Computed values

MoReS4, sheet by LDA (VWN) -> density of electronic states g(E) within roughly 0.2 eV on either side of the Fermi level 0.552 states/eV per atom
monoclinic Ta2NbTe6 in No. 8, -0.75% biaxial strain in the (100) plane by PBE+D3(BJ) -> density of electronic states g(E) within roughly 0.2 eV on either side of the Fermi level 0.375 states/eV per atom, E_strain 0.723 meV/atom, mean in-plane stress σ∥ (positive = tensile) -0.672 GPa
rock-salt TiB in Fm-3m by DFT (LDA) -> density of electronic states g(E) within roughly 0.2 eV on either side of the Fermi level 0.616 states/eV per atom, average Fermi velocity 5.640 10⁵ m/s
CsMn2Bi2 in I4/mmm by DFT (PBE) (remark: not the ground state) -> density of electronic states g(E) within roughly 0.2 eV on either side of the Fermi level 0.774 states/eV per atom, electron spin polarization in an energy window around EF -11.87 %, largest single-site spin moment (m_max) 4.048 Bohr magnetons
orthorhombic MoFe2B4 in No. 71, -1.5% uniaxial strain along [001] by LDA (VWN) -> density of electronic states g(E) within roughly 0.2 eV on either side of the Fermi level 0.553 states/eV per atom, electron spin polarization in an energy window around EF -54.50 %, largest single-site spin moment (m_max) 0.634 Bohr magnetons
FeB-type HfSi, +1% uniaxial strain along [100] by DFT (PBEsol) -> density of electronic states g(E) within roughly 0.2 eV on either side of the Fermi level 0.228 states/eV per atom
ReSSe, isolated sheet by DFT (PBE) -> density of electronic states g(E) within roughly 0.2 eV on either side of the Fermi level 0.686 states/eV per atom, mean 2D Young's modulus 91.09 N/m
trigonal LiTi3S6 in No. 164, on the lattice of LiMo3S6 by PBE+D3(BJ) -> density of electronic states g(E) within roughly 0.2 eV on either side of the Fermi level 0.318 states/eV per atom
cubic Rh2CdSn in No. 225, at 5 GPa by r2SCAN+rVV10 -> density of electronic states g(E) within roughly 0.2 eV on either side of the Fermi level 0.554 states/eV per atom, average Fermi velocity 4.075 10⁵ m/s
CaF2-type NiSi2 by r2SCAN+rVV10 -> density of electronic states g(E) within roughly 0.2 eV on either side of the Fermi level 0.272 states/eV per atom, average Fermi velocity 6.697 10⁵ m/s, polycrystalline shear modulus in the Voigt-Reuss-Hill approximation 59.11 GPa, VRH Young's modulus 158.5 GPa, second-order elastic constant C11 208.7 GPa, second-order elastic constant C12 144.1 GPa
tetragonal HfNi2Si2 in No. 139 by DFT (PBE) -> density of electronic states g(E) within roughly 0.2 eV on either side of the Fermi level 0.524 states/eV per atom
tetragonal NiCu3 in No. 139 by DFT (LDA) -> density of electronic states g(E) within roughly 0.2 eV on either side of the Fermi level 0.425 states/eV per atom, average Fermi velocity 6.005 10⁵ m/s